First-principles data

bare W(110), reaction Ru(tmm)(CO)3 → Ru(tmm)(CO)2* + CO* (Ru(tmm)(CO)3 = tricarbonyl(trimethylenemethane)ruthenium) at a full inhibitor layer of (dimethylamino)trimethylsilane (bound by SiMe3(NMe2) → SiC5H14N* + ½ H2; 2.0 per nm²), 1.48 nm² cell, gas at 10 Pa
functional: transition-state theory on r2SCAN+rVV10
remark: not checked against measurements; from a constrained structure, not a true saddle; the inhibitors move aside, over an unknown barrier; the rate leaves out the wait in a deeper state, so may be far too fast; the top may be a constrained point on the way into the layer; with estimated vibrations
log10 of the prefactor of the reaction from the adsorbed state in s⁻¹ (250 °C): 12.1
log10 of the rate constant of the reaction from the adsorbed state in s⁻¹ (250 °C): -1.7

clean (0001) facet of Co, reaction BuPO3H2 → C4H10O3P* + H* (by C-H scission; BuPO3H2 = butylphosphonic acid), lateral cell area 1.47 nm², under 10 Pa of gas
functional: transition-state theory on r2SCAN+rVV10
remark: this method missed its lab check on sticking probabilities; with estimated vibrations
log10 of the prefactor of the reaction from the adsorbed state in s⁻¹ (250 °C): 13.2
log10 of the rate constant of the reaction from the adsorbed state in s⁻¹ (250 °C): 2.6

clean (0001) facet of Ru, reaction Hf(NMe2)4 → Hf(NMe2)3* + NMe2* (Hf(NMe2)4 = tetrakis(dimethylamido)hafnium) at a full inhibitor layer of butanethiol (bound by BuSH → C4H9S* + ½ H2; 5.7 per nm²), less one molecule per cell,, lateral cell area 1.57 nm², under 10 Pa of gas
functional: transition-state theory on r2SCAN+rVV10
remark: not checked against measurements; from a constrained structure, not a true saddle; with estimated vibrations
log10 of the prefactor of the reaction from the adsorbed state in s⁻¹ (250 °C): 8.6
log10 of the rate constant of the reaction from the adsorbed state in s⁻¹ (250 °C): -39.5

amorphous Si<sub>3</sub>N<sub>4</sub> with 4.3 NH<sub>2</sub> and 4.3 NH per 100 Å² of surface, reaction N-H* + HfCl4 → N-HfCl3* + HCl at a full inhibitor layer of methanesulfonic acid (bound by MeSO3H + NH2* → CH3SO3* + NH3; 3.4 per nm²), lateral cell area 1.16 nm², under 10 Pa of gas
functional: transition-state theory on r2SCAN+rVV10
remark: not checked against measurements; its edge-sharing tetrahedra may be unusually reactive; one patch of a glass that a learned potential made; the slab has a lower form; with estimated vibrations
log10 of the prefactor of the reaction from the adsorbed state in s⁻¹ (250 °C): 13.1
log10 of the rate constant of the reaction from the adsorbed state in s⁻¹ (250 °C): -8.1

OH-terminated amorphous SiO<sub>2</sub> (4.1 OH nm⁻²), reaction [C2H3O2]* + AlMe3 → Me* + [C2H3O2]AlMe2 (AlMe3 = trimethylaluminium) at a full inhibitor layer of acetic acid (bound by AcOH + OH* → C2H3O2* + H2O; 3.4 per nm²), less one molecule per cell,, lateral cell area 1.45 nm², under 10 Pa of gas
functional: transition-state theory on r2SCAN+rVV10
remark: not checked against measurements; from a constrained structure, not a true saddle; one patch of a glass that a learned potential made; the slab has a lower form; with estimated vibrations
log10 of the prefactor of the reaction from the adsorbed state in s⁻¹ (250 °C): 13.1
log10 of the rate constant of the reaction from the adsorbed state in s⁻¹ (250 °C): 1.9

bare Mo(110), reaction [C2H5O]* + Mo(NtBu)2(NMe2)2 → NMe2* + [C2H5O]Mo(NtBu)2(NMe2) (Mo(NtBu)2(NMe2)2 = bis(tert-butylimido)bis(dimethylamido)molybdenum) at a full inhibitor layer of ethanol (bound by EtOH → C2H5O* + ½ H2; 5.9 per nm²), less one molecule per cell,, 1.54 nm² cell, gas at 10 Pa
functional: transition-state theory on r2SCAN+rVV10
remark: not checked against measurements; a lower path may exist; an unconfirmed saddle; the reference layer relaxed to a lower form; with estimated vibrations
log10 of the prefactor of the reaction from the adsorbed state in s⁻¹ (250 °C): 9.5
log10 of the rate constant of the reaction from the adsorbed state in s⁻¹ (250 °C): -15.3

OH-terminated amorphous Ta<sub>2</sub>O<sub>5</sub> (4.7 OH nm⁻²), reaction O-H* + MoO2Cl2 → O-MoO2Cl* + HCl at a full inhibitor layer of butanethiol (bound by BuSH + OH* → C4H9S* + H2O; 3.1 per nm²), lateral cell area 1.27 nm², under 10 Pa of gas
functional: transition-state theory on r2SCAN+rVV10
remark: not checked against measurements; one patch of a glass that a learned potential made; the slab has a lower form; with estimated vibrations
log10 of the prefactor of the reaction from the adsorbed state in s⁻¹ (400 °C): 13.2
log10 of the rate constant of the reaction from the adsorbed state in s⁻¹ (400 °C): 6.0

OH-terminated amorphous HfO<sub>2</sub> (6.7 OH nm⁻²), reaction O-[C5H13O2Si]* + Hf(MeCp)2Me(OMe) → O-Hf(MeCp)2(OMe)* + [C5H13O2Si]Me* (Hf(MeCp)2Me(OMe) = methoxo(methyl)bis(methylcyclopentadienyl)hafnium) at a full inhibitor layer of trimethoxy(propyl)silane (bound by Si(nPr)(OMe)3 + H* → SiC5H13O2* + CH4O; 2.5 per nm²), less one molecule per cell,, lateral cell area 1.19 nm², under 10 Pa of gas
functional: transition-state theory on r2SCAN+rVV10
remark: not checked against measurements; a spectator ligand has slipped on or left its metal; an unconfirmed saddle; one patch of a glass that a learned potential made; with estimated vibrations
log10 of the prefactor of the reaction from the adsorbed state in s⁻¹ (250 °C): 10.8
log10 of the rate constant of the reaction from the adsorbed state in s⁻¹ (250 °C): -9.5